Simulation summary

Compound & Space group & Functional & Result \\
\hline
monoclinic V2ReBr8 & C2/m & r2SCAN+U & density ρ 5.00 g/cc; ΔE vs. competing phases 70 meV per atom \\
SrPt3Be2 & P6/mmm & r²SCAN & formation energy -0.9 eV/atom \\